DFT results

Task: estimate the r²SCAN+rVV10 result for a 5-atom Nb cluster on bare MgO(100) (lowest flat-lying form) (remark: the flat form isn't level).
Answer: minimum Nb–Nb distance within the cluster 2.21 angstrom, distance to the nearest surface O atom 2.21 angstrom, Q_Bader of the cluster -0.13 e, net spin magnetisation of the cluster by Hirshfeld partitioning 1.0 μB and metal–support adhesion energy of the whole cluster, with the free cluster held in its adsorbed shape (positive if bound) 5.19 eV

Q: What does r²SCAN+rVV10 give for a supported Nb3 cluster on the bare (10-10) facet of ZnO in the wurtzite (B4) structure (lowest heaped or upright form)?
A: The minimum Nb–Nb distance within the cluster is 2.40 angstrom, the distance to the nearest surface O atom is 2.00 angstrom, the Q_Bader of the cluster is 2.34 e, the net spin magnetisation of the cluster by Hirshfeld partitioning is 0.1 μB and the metal–support adhesion energy of the whole cluster, with the free cluster held in its adsorbed shape (positive if bound) is 7.04 eV.